At the PET-OMat-S (machine-learned potential) level, Al5Cu2Ni2Ru in P4mm shows a lowest optical-branch frequency at the BZ center (negative for an imaginary mode) of 81.79 cm⁻¹.

According to SevenNet-0 (machine-learned potential), V2MoPb in Ama2 has a lowest optical-branch frequency at the BZ center (negative for an imaginary mode) of 51.28 cm⁻¹.